Calculated properties

With GGA-PBEsol, we obtain for ZrTa2W3 in P4/mmm (on the lattice of ZrTa2Nb3) a phonon-limited in-plane resistivity ρab at 300 K of 13.47 μΩ·cm, a c-axis electron-phonon resistivity at 300 K of 34.94 μΩ·cm, a λep of 0.626 and an electron mean free path at 300 K of 4.861 nm.